First-principles data

At the DFT (PBEsol) level, Ba2SrSb2 in P-3m1, #164 (remark: doubtful: the gap is so narrow that the bands may be inverted) shows a hole eff. mass (directional harmonic avg.) of 0.198 m0.
At the optPBE-vdW level, Ag2HgGeS3Te in Cm, #8 ((001) in-plane biaxial strain of -1.5%) shows a strain energy of 1.525 meV atom⁻¹ and an average in-plane normal stress (+ tensile, − compressive) of -0.591 GPa.
At the GLLB-SC level, B3As2Sb in I-4m2, #119 (under an applied pressure of 2.5 GPa) shows a theoretical minimum vertical band gap of 1.260 eV.
At the mBEEF level, Pb3CdSe2Te2 in R3m, #160 (remark: doubtful: it includes the strain energy of another functional's geometry) shows a formation enthalpy of -0.43 eV/atom.
According to r2SCAN meta-GGA, chalcopyrite MgSnP2 has a lowest optical-branch frequency at the BZ center (negative for an imaginary mode) of 90.44 cm⁻¹, an average ε∞ of 8.117 and an orientationally averaged refractive index in the long-wavelength limit of 2.849.
At the SevenNet-l3i5 (machine-learned potential) level, AlPO3Se in P1 shows a Voigt–Reuss–Hill shear modulus of 18.31 GPa, an aggregate Young's modulus Y (VRH) of 43.42 GPa, a polycrystalline Poisson's ratio ν (Hill average) of 0.185, a polycrystalline longitudinal sound velocity of 4.180 km s⁻¹, a S-wave velocity of the polycrystalline material of 2.597 km s⁻¹ and a θD from the mean sound velocity of 320.3 K.
According to r2SCAN meta-GGA, Ta2Si (ditantalum silicide) in I4/mcm, #140 (+2.4% axial strain along [100] at fixed cross-section) has an average nearest-neighbor distance ⟨dNN⟩ of 2.609 Å, a shortest Si nearest-neighbour distance of 2.522 Å and a maximum first-shell Si–neighbour separation r_max of 2.656 Å.
According to optB88-vdW, CdCN2 in I-42d has a conduction-band effective mass of 0.83 m0.
According to MS-PBEl, VTi2SiC4 in P3m1, #156 (-1.5% axial strain along [11-20] at fixed cross-section) has a density of states N(E) averaged over approximately EF ± 0.2 eV of 0.285 states/eV per atom.
According to r2SCAN meta-GGA, BaMnO2 in Cmcm, #63 has a lowest optical-branch frequency at the BZ center (negative for an imaginary mode) of 69.07 cm⁻¹.
At the N12 level, Ge4TeSeS4 in P1, #1 (remark: doubtful: it relaxed to a cell whose proportions differ from the given one's by over 8%) shows a hole eff. mass (directional harmonic avg.) of 1.230 m0.
According to r2SCAN meta-GGA, BaMgAu2Zn2 in P-3m1 (remark: doubtful) has a Drude plasma energy ħω_p along the c axis of 2.429 eV and a c-axis resistivity–mean free path product of 41.93 10⁻¹⁶ Ω m².
According to DFT (PBEsol), VWRhPt in Pmmm, #47 has a lowest optical-branch frequency at the BZ center (negative for an imaginary mode) of 112.1 cm⁻¹.
According to PET-OMat-S (machine-learned potential), In6BP4As3 in R3m, #160 has a B0 of 58 GPa.
According to r2SCAN meta-GGA, Mg3RhCu2 in P4/mmm has a density of states N(E) averaged over approximately EF ± 0.2 eV of 0.314 states/eV per atom, a Drude plasma energy ħω_p averaged over directions of 6.471 eV, an ωp (basal plane) of 6.251 eV, a Drude plasma energy ħω_p along the c axis of 6.888 eV, an orientation-averaged ρλ product of 10.81 10⁻¹⁶ Ω m² and a bulk resistivity × MFP, basal plane of 11.32 10⁻¹⁶ Ω m².
At the SevenNet-0 (machine-learned potential) level, CuAuMg6Zn4 in Imm2, #44 shows a B0 of 52 GPa.